First-principles data

| Formula | Method | Remark | Thermochemical threshold E_th(0 K) [eV] |
|---|---|---|---|
| dissociative electron ionisation of an isolated SiCl2(OH)2 molecule into SiCl(OH)2⁺, atomic chlorine and 2 outgoing electrons | ωB97M-V//ωB97X-D3(BJ) | not checked against measurements | 12.02 |
| gas-phase ion-pair formation e⁻ + Si(O)MeF → SiOF⁻ + CH3⁺ + e⁻ | ωB97M-V//ωB97X-D3(BJ) | not checked against measurements | 10.56 |
| gas-phase dissociative ionization e⁻ + Sr(allyl)2 → Sr(allyl)⁺ + allyl + 2 e⁻ | PBE0-D3(BJ)//ωB97X-D3(BJ) | not checked against measurements | 7.27 |
| dissociative electron ionisation of isolated Ni(OAc) (products: Ni⁺, OAc, 2 e⁻) | r2SCAN-D4//ωB97X-D3(BJ) | not checked against measurements | 11.98 |
| gas-phase dissociative ionization e⁻ + SeMe(NHMe) → Se(NHMe) + CH3⁺ + 2 e⁻ | ωB97M-V//ωB97X-D3(BJ) | not checked against measurements | 12.00 |
| gas-phase ion-pair formation e⁻ + GeMe3(NCO) → GeMe2(NCO)⁺ + CH3⁻ + e⁻ | PBE0-D3(BJ)//ωB97X-D3(BJ) | not checked against measurements | 10.21 |
| gas-phase dissociative electron attachment e⁻ + GaBr3(NHMe2) → GaBr2(NHMe2) + Br⁻ | B2GP-PLYP-D3(BJ)//ωB97X-D3(BJ) | not checked against measurements | 0.69 |
| gas-phase ion-pair process e⁻ + RhCl(OH) → RhCl⁺ + OH⁻ + e⁻ | ωB97M-V//ωB97X-D3(BJ) | not checked against measurements | 10.23 |